According to r2SCAN, Mn2 Ta3 V1 [P4/mmm, No. 123] has an average Bader charge of Ta of 0.39 e, an average Bader charge of V of 0.31 e and an average Bader charge of Mn of -0.74 e. According to r2SCAN, Al1 Cu2 Ga2 [Pmmn, No. 59] has an average Bader charge of Cu of -0.85 e, an average Bader charge of Ga of 0.10 e and an average Bader charge of Al of 1.51 e. At the r2SCAN+rVV10 level, RbAgCl2 [Cmcm] shows an average Bader charge of Rb of 0.86 e, an average Bader charge of Ag of 0.55 e and an average Bader charge of Cl of -0.71 e. At the r2SCAN+rVV10 level, Co1 Sb2 Y6 [P-62m, No. 189] shows an average Bader charge of Y of 1.23 e, an average Bader charge of Co of -3.02 e and an average Bader charge of Sb of -2.18 e. At the r2SCAN+rVV10 level, C8H10N2O7S [P-1] shows an average Bader charge of C of 0.51 e, an average Bader charge of H of 0.44 e, an average Bader charge of O of -1.30 e, an average Bader charge of N of -1.34 e and an average Bader charge of S of 3.38 e. According to r2SCAN, La2PtZn3Ga4 [P-4m2] has an average Bader charge of La of 1.52 e, an average Bader charge of Pt of -1.32 e, an average Bader charge of Zn of -0.27 e and an average Bader charge of Ga of -0.22 e. At the r2SCAN level, Cr1 Fe2 Ni1 [Cmm2, No. 35] shows an average Bader charge of Cr of 0.35 e, an average Bader charge of Fe of 0.02 e and an average Bader charge of Ni of -0.39 e. At the r2SCAN level, Bi1 Ge1 Pd6 [P4/mmm, No. 123] shows an average Bader charge of Pd of -0.19 e, an average Bader charge of Ge of 0.48 e and an average Bader charge of Bi of 0.67 e. According to r2SCAN+rVV10, C11H11ClN2Sn [P-1] has an average Bader charge of N of -1.38 e, an average Bader charge of H of 0.05 e, an average Bader charge of Sn of 1.26 e, an average Bader charge of C of 0.15 e and an average Bader charge of Cl of -0.69 e. At the r2SCAN+U level, Ag1 Mn4 O8 [C2/m, No. 12] shows an average Bader charge of Ag of 0.84 e, an average Bader charge of Mn of 1.93 e and an average Bader charge of O of -1.07 e. According to r2SCAN, La2Pd4AuSi3 [P-4m2] has an average Bader charge of La of 1.66 e, an average Bader charge of Pd of -0.82 e, an average Bader charge of Au of -0.59 e and an average Bader charge of Si of 0.19 e. According to r2SCAN, Pt2 Ru1 Sc3 [P-3m1, No. 164] has an average Bader charge of Sc of 1.62 e, an average Bader charge of Ru of -1.29 e and an average Bader charge of Pt of -1.79 e. According to r2SCAN+rVV10, NaAg2ICl6 [P1] has an average Bader charge of Na of 0.88 e, an average Bader charge of Ag of 0.64 e, an average Bader charge of I of 1.08 e and an average Bader charge of Cl of -0.54 e. At the r2SCAN+rVV10 level, C8H11BO4 [P-1, No. 2] shows an average Bader charge of C of 0.15 e, an average Bader charge of H of 0.16 e, an average Bader charge of B of 2.30 e and an average Bader charge of O of -1.31 e. At the r2SCAN level, Mg3Au3Ga8 [Immm] shows an average Bader charge of Mg of 1.59 e, an average Bader charge of Au of -1.00 e and an average Bader charge of Ga of -0.22 e. According to r2SCAN, La2Ag3In4Ga [P-4m2] has an average Bader charge of La of 1.53 e, an average Bader charge of Ag of -0.75 e, an average Bader charge of In of -0.11 e and an average Bader charge of Ga of -0.36 e. At the r2SCAN level, Ag2 Ba3 Pt2 Zn4 [P-3m1, No. 164] shows an average Bader charge of Ba of 1.26 e, an average Bader charge of Pt of -1.37 e, an average Bader charge of Ag of -0.63 e and an average Bader charge of Zn of 0.05 e. According to r2SCAN, Ni5 Pr1 Sn1 [P6_3/mmc, No. 194] has an average Bader charge of Pr of 1.47 e, an average Bader charge of Ni of -0.32 e and an average Bader charge of Sn of 0.13 e. According to r2SCAN+rVV10, C16H12ClN3S [P-1, No. 2] has an average Bader charge of C of 0.12 e, an average Bader charge of H of 0.07 e, an average Bader charge of N of -0.92 e, an average Bader charge of S of 0.27 e and an average Bader charge of Cl of -0.25 e. At the r2SCAN level, Li3 Pa1 Pu2 S6 [C2/m, No. 12] shows an average Bader charge of Li of 0.91 e, an average Bader charge of Pa of 2.16 e, an average Bader charge of Pu of 1.67 e and an average Bader charge of S of -1.37 e. According to r2SCAN, Ga1 Ni12 Sn3 [P4/mmm, No. 123] has an average Bader charge of Ni of -0.18 e, an average Bader charge of Ga of 0.44 e and an average Bader charge of Sn of 0.58 e. According to r2SCAN+rVV10, Eu2 I2 O1 [Ibam, No. 72] has an average Bader charge of Eu of 1.50 e, an average Bader charge of O of -1.42 e and an average Bader charge of I of -0.79 e. According to r2SCAN, CaSi3 [I4/mmm] has an average Bader charge of Ca of 1.35 e and an average Bader charge of Si of -0.45 e. According to r2SCAN, F2 O2 Pd1 Ra1 Sr1 [I4mm, No. 107] has an average Bader charge of Ra of 1.64 e, an average Bader charge of Sr of 1.67 e, an average Bader charge of Pd of 0.76 e, an average Bader charge of O of -1.17 e and an average Bader charge of F of -0.87 e.